Calculated properties

PBEsol ΔSCF on r2SCAN+rVV10 geometries run on clean (110) surface of molybdenum, surface Mo atom (bonded to 10 Mo, and to O and N of the adsorbate; level with the adsorbate-free surface's top heavy atom) beside intact adsorbed NO, coverage 0.89 per nm² finished: Mo 3d5/2 BE (vs. EF, one-point calibration to experiment) = 228.02 eV, XPS chemical shift of Mo 3d5/2 from the substrate component = 0.12 eV